MoSeTe (P63mc), two-dimensional crystal, 2-layer stack by rSCAN → computed energy band gap 0.73 eV
IrSbS (Pmn21) by LAK → computed energy band gap 1.00 eV
orthorhombic tridymite (SiO2) (C2221), (110) slab, d_slab = 13.1 Å by HSE06@PBE → computed energy band gap 3.68 eV; vs experiment: bulk SiO2 (quartz, P3121): band gap = 9.0 eV (approximate)
ordered Ga0.5Al0.5As0.5Sb0.5(11-20) slab (R3m), d_slab = 8.5 Å by HSE → computed energy band gap 1.54 eV
AgCl (F-43m) by HSE03 → computed energy band gap 2.51 eV; vs experiment: AgCl (Fm-3m): band gap = 3.2 eV (298 K)
LiZn, (111)-oriented film, ~11 Å thick, outermost Li replaced by Cd by LDA → computed energy band gap 0.00 eV
Nb3WO8 (C222) by revPBE → computed energy band gap 0.00 eV
zinc-blende InP (F-43m), (110) surface, 12.5 Å film by HSEsol → computed energy band gap 1.79 eV; vs experiment: bulk InP (cubic (-43m), F-43m): band gap = 1.35 eV